DFT results

| Compound | Symmetry | Functional | Net moment [μB/atom] |
|---|---|---|---|
| Cs<sub>4</sub>Hf<sub>2</sub>OF<sub>12</sub> | No. 1 | r2SCAN+rVV10 | 0.0 |
| BeH2 | I-42d | HSE06 hybrid DFT | 0.0 |